Computed values

Mg₂CuZn₃ (R-3m) by DFT-r2SCAN => mean Bader charge on magnesium atoms 1.56 e, mean Bader charge on copper atoms -0.92 e, mean Bader charge on zinc atoms -0.73 e
Hf2Ru5ZnB2 (P4/mbm) by DFT-r2SCAN => reflectance at 450 nm 48 %, reflectance at 550 nm 45 %, reflectance at 633 nm 45 %, reflectance at 650 nm 45 %
Rb₂LiBiCl₆ (Fm-3m) by DFT-HSE06 => calculated E_gap 4.5 eV
Fe₃Ni₃Al₂ (Pmmm) by DFT-r2SCAN => formation enthalpy -0.3 eV/atom
MgPdSn (Pnma) by DFT-r2SCAN => formation enthalpy -0.5 eV/atom
Fr₄As₂S₅ (Cm) by r²SCAN+rVV10 => mean Bader charge on francium atoms 0.82 e, mean Bader charge on arsenic atoms 0.74 e, mean Bader charge on sulfur atoms -0.95 e
LaY₅Cu₄ (P4/mmm) by DFT-r2SCAN => interband contribution to ε2 at 0.5 eV 73, interband contribution to ε2 at 0.75 eV 57, interband contribution to ε2 at 1 eV 35, interband contribution to ε2 at 1.25 eV 22, interband contribution to ε2 at 1.5 eV 16, interband contribution to ε2 at 2 eV 11
La₃As₂O₇Br (P4₂/mnm) by DFT-r2SCAN => electric field gradient Vzz at As -28.0 ×10²¹ V/m², (Vxx − Vyy)/Vzz at the As site 0.15, As NQCC (absolute value) 211 MHz, highest As NQR frequency 106 MHz, electric field gradient Vzz at Br 2.99 ×10²¹ V/m², (Vxx − Vyy)/Vzz at the Br site 0.38
Na₂Ag₂NiCl₆ (C2/m) by r²SCAN+U+rVV10 => electron effective mass me* along the b direction 12 m₀, electron effective mass at 2° from [101] 34 m₀
BaHo₂Te₄ (Pnma) by r²SCAN+rVV10 (remark: 4f levels left out) => calculated minimum direct energy gap 1.02 eV, calculated Eg (with SOC) 0.80 eV, calculated minimum direct band gap with spin-orbit coupling 0.80 eV
ordered Sc₂Mg₀.₅Zn₀.₅Ga (R-3m) by DFT-r2SCAN => σ_abs/V for a small spherical nanoparticle in water at λ = 400–700 nm 15 μm²/μm³, σ_abs/V for a small spherical nanoparticle in water at λ = 700–1350 nm 3.7 μm²/μm³
Fe6GeSi (P4/mmm) by DFT-r2SCAN (remark: metallic, and in good metals electrons carry most of the heat) => PBEsol Wiedemann-Franz electronic thermal conductivity κel at 300 K 25 W/m-K, Pugh's ratio B/G 2.22, longitudinal wave velocity 6.00 km/s, transverse sound velocity 3.18 km/s, average speed of sound 3.56 km/s, Debye temperature (ΘD) 463 K, κ_min 1.3 W/m-K